Calculated properties

formula & space group & functional & remark & formation enthalpy [eV atom⁻¹] & measured \\
\hline
rhombohedral CuAu & R-3m & PBEsol+D3(BJ) & doubtful: it includes the strain energy of another functional's geometry & 0.1 & CuAu (phase not stated): formation enthalpy = -4.46 kcal/mol (298.15 K) \\
hexagonal PtCoFe & P-6m2 & DFT-r2SCAN & - & -0.2 & - \\
tetragonal NiCo2Ta & I-4m2 & DFT-HSE06 & doubtful: it includes the strain energy of another functional's geometry & -0.2 & - \\
cubic Cd4Na4AsP3 & P-43m & DFT-PBEsol & - & -0.3 & - \\
YTeO & Cmce & r²SCAN+rVV10 & doubtful: it includes the strain energy of another functional's geometry & -2.5 & - \\
monoclinic ZnPt2Si2 & C2/m & r²SCAN+SOC & doubtful: it includes the strain energy of another functional's geometry & -0.5 & - \\
cubic ZnCuAuHf & F-43m & PET-OMat-S (machine-learned potential) & - & -0.3 & - \\
rhombohedral TiSrF6 & R-3m & DFT (LDA) & doubtful: it includes the strain energy of another functional's geometry & -4.0 & - \\
LiAgMn2TiSe6 & P312 & MACE-MPA-0 (machine-learned potential) & - & -0.7 & - \\
monoclinic ZnCd3MgS3Se2 & Cm & PET-OMAD-S (machine-learned potential) & - & -0.8 & - \\
cubic Mn4Ni3Co & Im-3m & RPA@PBEsol & doubtful: it includes the strain energy of another functional's geometry & -0.2 & - \\
monoclinic Mg2SiGeO6 & Cm & DFT-r2SCAN & - & -2.5 & - \\